First-principles data

At the r²SCAN ΔSCF on r²SCAN+rVV10 geometries level, an O atom (in C6H18N3O3Zr; bonded to 2 O; accepting an H bond from O) of the adsorbed product of the step O-Zr(NMe2)3* + O3 → O-Zr(NMe2)2(NMeCH2-OOOH)* (earlier: Zr(NMe2)4 binds at O-H and loses NMe2 as HNMe2) on α-cristobalite SiO2(101) with 4.9 single silanols per nm² (coverage 0.61 per nm²) (remark: its lab check passed, but had no case like this; the product may have lower forms; less sure, as electrons probably drifted into a level that the hole pulls down) shows an E_B(O 1s) (adsorbate-free surface E_vac = 0, calibrated to one experimental line) of 540.50 eV, an O 1s CLS relative to the substrate component of 2.53 eV and a ΔBE_final(O 1s) vs. substrate peak of -0.78 eV.
According to HSE06 on r²SCAN geometries, an In atom (bonded to 5 O; 3.82 Å from the defect) at an O vacancy holding one H (charge +1; as H on metal; the missing O was bonded to 2 In and 1 Ga; nearest metals Ga at 1.7 Å, In at 2.1 Å, In at 2.3 Å, Ga at 3.4 Å and Ga at 3.5 Å) in amorphous In-Ga oxide (In:Ga = 1:2) (remark: such values missed their lab check, which had only other elements; a learned potential made the glass) has a ¹¹⁵In NMR quadrupolar coupling parameter C_Q of 159 MHz.
According to PBEsol on HSE06 geometries, a Hf atom occupying a Si lattice site paired with a missing N atom in β-Si3N4 (charge -2, spin 1/2, on the N site with 3 Si at a mean 1.74 Å, about Cs symmetry, nucleus: N with 3 Si at 1.72 to 1.74 Å, 3.6 Å from the atom with the most spin, mean of 2 alike) has an isotropic ¹⁴N hfcc of 6.54 MHz, a ¹⁴N anisotropic hyperfine constant b (A∥ = a + 2b) of 1.22 MHz, a ¹⁴N NQCC of -2.16 MHz and an atomic spin population (Voronoi partitioning) of 0.039 electrons.
According to PBEsol ΔSCF on r²SCAN+rVV10 geometries, an O atom (in C9H21O3Ti; bonded to C and Ti, and to Hf of the surface) of the adsorbed product of the step O-H* + Ti(OiPr)4 → O-Ti(OiPr)3* + iPrOH on amorphous HfO2 with 6.7 OH per nm² (coverage 0.84 per nm²) (remark: its lab check passed, but had no case like this; one small patch, and a learned potential made the glass; the product may have lower forms) has an E_B(O 1s) (adsorbate-free surface E_vac = 0, calibrated to one experimental line) of 535.61 eV and an O 1s CLS relative to the substrate component of 1.10 eV.
According to DD-PBE0 on HSE06 geometries, a Ge atom occupying a Zr lattice site paired with a Ge atom occupying a Zr lattice site in monoclinic ZrO2 (charge -1, spin 1/2, about C1 symmetry, nucleus: O with 1 Ge at 1.84 Å and 2 Zr at 2.07 to 2.15 Å, 1.84 Å from the atom with the most spin) (remark: this charge is never the stable one) has an isotropic part of the ¹⁷O hyperfine tensor of -49.5 MHz, an anisotropic part b of the ¹⁷O hyperfine interaction (A∥ = a_iso + 2b) of -13.9 MHz, an e²qQ/h for ¹⁷O of -3.77 MHz and an atomic spin population (Voronoi partitioning) of 0.081 electrons.
According to rev-vdW-DF2, the band of the bend of SH bonded to Si and Zn (mixed with the rock of CH3 bonded to Si; the higher in wavenumber of 2 such; one mode per cell) at the reacting site after the step S-H* + SiMe3(NMe2) → S-SiMe3* + HNMe2 on zinc-blende ZnS(110), with one H2S for each top Zn, a third of them split into SH and H (1.2 nm² cell) (remark: the product may have lower forms) has an ω_harm of 648 1/cm.
At the r²SCAN+rVV10 level, an m-ZrO2 (111) slab in vacuum (P21/c, 6 cation layers) (bare, doped with 2 Al for Zr and 1 O vacancy per 49 Å² cell, dopants in the second cation layer) (remark: not checked against measurements) shows an energy to dissolve Al from α-alumina, with the displaced host cations forming monoclinic ZrO2 of 1.129 eV per Al and a doping-induced change in the vacuum level difference (dopant-side surface minus opposite surface) of -0.16 eV.
At the r2SCAN level, BP (F-43m) (in tension along [110], other stresses relaxed) shows a true tensile stress σ at ε = 15% of 37.6 GPa, a true tensile stress σ at ε = 17.5% of 40.3 GPa and a true tensile stress σ at ε = 20% of 42.2 GPa.
At the RPBE level, 3-atom Mn nucleus on a Ti(0001) substrate (lowest form found, unreacted with the surface) (remark: the same calculation in r2SCAN+rVV10 missed its lab check; rests on an intact structure that is metastable against reacting with the surface; the slab's magnetism may be an artefact; its magnetic state differs between methods) shows an island binding energy per atom with respect to well-separated adatoms (> 0 if bound) of 0.17 eV, an E_detach (one atom to an isolated adatom) of 0.31 eV and an E_bind per atom, free-atom reference (positive = stable) of 2.96 eV.
According to rev-vdW-DF2//r²SCAN+rVV10, the reaction TiCl4 → TiCl3* + Cl* (dissociative adsorption) on clean (111) surface of Ir (1.02 nm² cell) (remark: not checked against measurements) has an E_ads before reaction (negative = bound) of -1.81 eV, a reaction energy with the separated reactants as the zero of energy, to the product of -1.63 eV and a reaction energy at the most stable site found, from separated reactants to product of -1.67 eV.
According to LC-ωPBE-D3(BJ)/SMD//B3LYP-D4, the aqueous oxidation of the Si-H bond of Si(OSiH3)2(SiH3)-H (a cluster model of silicon's native oxide) by peracetic acid with HF (3 further explicit waters, etchant at 1 mol/L, its parts already together, multistep oxidation) (remark: this method missed its lab check) has a Gibbs free energy of the reactant complex relative to the separated reactants at 25 °C of 23.3 kJ/mol, a Gibbs energy of activation for TS1 measured from the separated reactants (Si-O formation and H transfer, 25 °C) of 67.4 kJ/mol, a ΔG of the adduct intermediate with respect to the separate reactants at 25 °C of 66.2 kJ/mol, a Gibbs energy of the second transition state relative to the separated reactants, H–O forms, Si–H breaks, O–O breaks and 2 H transfers, 25 °C of 116.6 kJ/mol and a ΔG of the product complex vs. separated reactants (25 °C) of -442.8 kJ/mol.
According to DD-RSH-CAM, Mo on Al's site in Al2SbAs (P-4m2) (an ordered alloy) (remark: a charge may not be stable) has a lowest stable charge state of -1 e.
At the rev-vdW-DF2 level, SiHF3(ads) → SiF3(ads) + H(ads) on clean Si-terminated ZrSi2(021), axes c < a < b (remark: not checked against measurements) shows a reaction energy with each species adsorbed separately of -1.15 eV.
According to HSE06, Ni on Si's site near the interface of pseudomorphic Si0.75Ge0.25 on Si(001) (2.1 Å into the Si0.75Ge0.25 from interface 1, at a site bonded to 4 Si) (remark: one site in one model; this method missed its lab check) has a Fermi-contact term A_iso for Ni-61, atom of highest spin density, q = +1 of 20.5 MHz.
According to transition-state theory with Eckart tunneling on PW6B95-D3(BJ)//ωB97X-D3(BJ), the silylation channel of the gas-phase MoO2F2 + SiH2Cl2 reaction leading to MoO2(SiHCl2)F + HF (remark: not checked against measurements) has a base-10 logarithm of the limiting high-pressure rate constant k_∞ in cm³ molecule⁻¹ s⁻¹ at 300 °C of -30.1.
At the r²SCAN+rVV10 level, a bilayer of SnSSe (S-Sn-Se from the bottom) on GaSe with its upper layer shifted 5/6 of the cell's long diagonal from AbbA AbC stacking (sites lettered from the bottom, anions in capitals, strained to a common lattice, AbbA BcA is at 1/3) (remark: not checked against measurements) shows a ΔE relative to the AbbA BcA configuration of 50.60 meV per unit cell, an interlayer spacing d (between the facing atomic planes) of 3.575 angstrom and a potential step ΔV (upper minus lower vacuum) of 270.1 mV.
According to r²SCAN with half a core hole, an O atom (neighbours Zn at 2.00 Å (which has 4 O), In at 2.09 Å (5 O), In at 2.21 Å (6 O), Zn at 2.33 Å (5 O)) in amorphous In-Zn mixed oxide with a molar In-to-Zn ratio of 1:2 (defect-free, quenched sample 1, 1 eV broadening, energy scale calibrated to ZnO's measured peak) (remark: not checked against measurements; a learned potential made the glass) has an O K-edge absorption intensity at the top of peak 1 of 4 (as a cross section) of 1.18 Mb, an O K-edge absorption cross section at the 2nd of 4 peaks of 0.84 Mb, an O K-edge XANES peak cross-section (peak 3 of 4) of 0.90 Mb and a σ_abs at the 4th of 4 O K-edge maxima of 0.45 Mb.
According to G0W0@r²SCAN + r²SCAN relaxation energies, a Re atom occupying a Sc lattice site in C-type Sc2O3 (on the 8a site with 6 O neighbours at a mean 2.12 Å) (remark: spin-orbit coupling matters here, and is left out; less sure for a partly filled d or f shell; a charge may not be stable; the host's gap may be too narrow; not converged with the cell's size; not checked against measurements) has a (-1/-2) level relative to the valence band maximum of 5.51 eV.
At the r²SCAN+rVV10 level, interstitial Ni in Ge4SeS3 (P-1) (an ordered alloy) (remark: a lower state may be missing) shows a number of singly occupied orbitals in the +1 charge state of 1, a number of singly occupied orbitals in the 0 charge state of 0.0, a number of singly occupied orbitals in the -2 charge state of 0.0 and a local magnetic moment on the Ni atom in charge state +1, within its PAW sphere of 0.53 μB.
According to DD-PBE0 on HSE06 geometries, a Hf atom occupying an Al lattice site paired with a Si atom occupying an Al lattice site in AlN (charge +1, spin 1/2, about C1 symmetry, nucleus: Al with 4 N at 1.88 to 1.91 Å, 5.33 Å from the atom with the most spin) (remark: sensitive to the k-mesh) has a ²⁷Al C_Q of 1.68 MHz and an atomic spin population (Voronoi partitioning) of 0.004 electrons.
According to HSE06 on r²SCAN geometries, an O atom (bonded to 3 In and 1 Zn at 1.96 to 2.23 Å) in amorphous In-Zn mixed oxide with a molar In-to-Zn ratio of 2:1 (defect-free, quenched sample 5) (remark: such values missed their lab check; a learned potential made the glass) has a ¹⁷O QCC (C_Q) of 3.04 MHz.
According to ωB97M-V/SMD//B3LYP-D4, the second transition-state structure of F⁻-induced Si-N bond rupture in aqueous Si(NH2)3-NH2 (Si₃N₄ cluster) (4 further explicit waters, etchant at 1 mol/L, associative path; at this point: H transfer) has a bond order (Wiberg) of the Si–N linkage to the departing fragment of 0.73, an intrinsic atomic orbital partial charge on the central silicon atom of 1.76 e and a charge of the departing N atom in the intrinsic atomic orbital basis of -1.00 e.
According to r²SCAN on r²SCAN+rVV10 geometries, a freestanding (10-10)-oriented film of wurtzite ZnO (P63mc, 6 cation layers thick) (2×1 cell, bare, doped with 1 Mg for Zn per 34 Å² cell, dopants in the second cation layer) (remark: not checked against measurements) has a solution energy (taking up rock-salt MgO and giving off wurtzite ZnO) of 0.204 eV per Mg and a doping-induced change in the vacuum level difference (dopant-side surface minus opposite surface) of 0.01 eV.
At the r²SCAN on HSE06 geometries level, a C atom occupying an O lattice site paired with a La atom occupying a Hf lattice site in ZrHfO4 (Pc) (polar orthorhombic phase, Hf and Zr in alternate (001) planes, charge 0, spin 1/2, on the O site with 2 Hf and 2 Zr at a mean 2.19 Å, about C1 symmetry, nucleus: O with 2 Hf at 2.02 to 2.23 Å and 1 Zr at 2.14 Å, 2.83 Å from the atom with the most spin) (remark: this charge is never the stable one) shows an e²qQ/h for ¹⁷O of 1.62 MHz and an atomic spin population (Voronoi partitioning) of 0.027 electrons.